DFT results

## AlSeF7 in Cc
r²SCAN results
volume: 14.3 Å³/atom

## Al2Sn3N4 in P3m1
r2SCAN+rVV10 results
volume: 17.0 Å³/atom

## half-Heusler HfIrBi
r²SCAN results
volume: 22.0 Å³/atom

## Ta3N4 in Cmmm
r²SCAN results
volume: 11.5 Å³/atom